Computed values

Zr2TiPdN [No. 123]
functional: DFT (r2SCAN)
density of states at the Fermi level: 0.70 per eV per atom